{"compound": "Rh2AgAu3Zn6", "space_group": "I4mm, no. 107", "method": "AM05", "remark": "doubtful: it includes the strain energy of another functional's geometry", "mixing energy relative to RhAu2Zn3 and RhAg2Zn3 in the P4/mmm structure [meV atom⁻¹]": -6.454}